DFT results

Pb2Sn2SeSTe2 (#10) was studied in r²SCAN, where its mass per unit volume equals 6.999 g cm⁻³, its ⟨d_NN⟩ equals 3.051 angstrom, its lattice parameter a equals 7.610 angstrom, its lattice parameter b equals 4.409 angstrom, its unit-cell parameter c equals 7.632 angstrom and its ∠(a, c) of the conventional cell equals 109.4 degrees.

GaAlN2 (#160) was studied in LDA, where its calculated bandgap energy equals 2.84 eV.

Within PBE0-1/3, AlVO4 (F-43m) is found to have a calculated E_g (direct) of 6.925 eV.

Within PBEsol, Zn3CdO2S2 (C2) (+2% biaxial strain in the (001) plane) (remark: doubtful) is found to have an average electronic part of the relative permittivity of 6.414 and a direction-averaged n(0) of 2.533.

Within r²SCAN+D3(BJ)-ATM, MgBe2ZnSe3S (Cm) is found to have an electron effective mass m* of 0.36 m₀.

Within r²SCAN, Cu2ZnGeTe3S (Cm) (+1.2% uniaxial strain along [010]) is found to have an energy difference ΔE with respect to the unstrained lattice of 0.879 meV per atom and an applied uniaxial stress (σ > 0 for tension) of 0.936 GPa.

Ta2CN (#156) was studied in optB88-vdW, where its volume per atom equals 13.5 Å3/atom.

Ba3GeO (#74) was studied in HSEsol+SOC, where its volume per atom equals 29.8 Å3/atom.

Ge7C (#8) was studied in r²SCAN, where its density of states within about 0.2 eV of the Fermi energy equals 0.051 states/eV per atom.

Within LDA, h-BN (#194) (shear strain of +1.5% between the [11-20] and [1-100] directions) is found to have an energy difference ΔE with respect to the unstrained lattice of 2.137 meV per atom and a tangential stress of 5.240 GPa.

Within PBEsol, Al3Ga2PAs4 (#44) (external pressure of 1 GPa) is found to have a lowest zone-center optical phonon frequency (negative if imaginary) of 64.95 cm-1.

BaZrWO6 (#149) was studied in CHGNet 0.3.0+D3(BJ) (machine-learned potential), where its bulk modulus B equals 73 GPa.

Within WC, SrZrO2Te (#99) is found to have a calculated bandgap energy of 1.17 eV.

Mg2HgGe (Fm-3m) was studied in PET-MAD-S 1.6 (machine-learned potential), where its polycrystalline P-wave velocity equals 3.284 km/s, its transverse elastic wave velocity in the polycrystal equals 1.232 km/s and its θ_D from elastic constants equals 154.4 K.

Within HSE06, Ti4Zn (#139) (biaxial ε_∥ = +1.2%, (100) plane) is found to have a lowest zone-center optical phonon frequency (negative if imaginary) of 148.4 cm-1.

FrRuCl4F2 (#2) was studied in PBEsol+SOC (remark: not the ground state), where its largest local magnetic moment (spin contribution) equals 1.885 μB and its maximum on-site orbital magnetic moment (absolute value) equals 0.007 μB.

gamma-InSe (#160) was studied in MVS, where its calculated bandgap energy equals 1.70 eV. As measured, InSe (R3m) has a band gap of 1.29 eV (γ).

Within vdW-DF2, SrCaSn2Te3S (#6) is found to have an E_f of -1.12 eV atom⁻¹.

Si6CSn3Ge2 (#5) was studied in r²SCAN, where its mean interatomic distance between germanium and its 4 nearest neighbouring atoms equals 2.467 angstrom and its mean interatomic distance between tin and its 4 nearest neighbouring atoms equals 2.555 angstrom.

Sr2BeP2 (Cmc21) was studied in PET-OMat-S (machine-learned potential) (remark: without LO-TO splitting), where its ω_max(Γ) equals 555 cm-1.

CaZn2H3O3F3 (#8) was studied in PBEsol, where its static dielectric constant equals 8.7.

Within HSE06, orthorhombic PtGe (remark: without LO-TO splitting) is found to have an ω_max(Γ) of 259 cm-1.

Within Stillinger-Weber (force field), Cd4ZnSTe4 (#160) is found to have a c44 of 19.83 GPa, a Poisson's ratio (Voigt–Reuss–Hill average) of 0.297, a polycrystalline P-wave velocity of 3.702 km/s, a transverse elastic wave velocity in the polycrystal of 1.988 km/s and a θ_D from elastic constants of 210.8 K.

MgScGe2 (P4/mmm) was studied in HSE06, where its calculated bandgap energy equals 0.00 eV.